According to r2SCAN with spin-orbit coupling, Sr4Ag2HgCd3V6O24 (C2/c) (temperature: 300, doping: 20) has an inertial (conductivity) effective mass at 300 K with 10²⁰ electrons/cm³ of 5.80 mₑ, an n-type PF_max (300 K, τ = 10 fs) of 3.7 μW/(cm K²), a best-axis power factor S²σ at optimal electron doping at 300 K for a relaxation time of 10 fs of 8.7 μW/(cm K²), a hole m*_cond at p = 10²⁰ cm⁻³ and 300 K of 39.55 mₑ, a maximum p-type power factor at 300 K (τ = 10 fs) of 1.2 μW/(cm K²) and a doping-optimized p-type power factor along the most favorable axis at 300 K for a 10 fs scattering time of 1.3 μW/(cm K²).